the gas-phase dissociative ionization e⁻ + SiEtCl3 → SiEtCl2⁺ + Cl + 2 e⁻ / B2GP-PLYP-D3(BJ)//ωB97X-D3(BJ) (remark: not checked against measurements) / thermochemical threshold energy at 0 K: 11.85 eV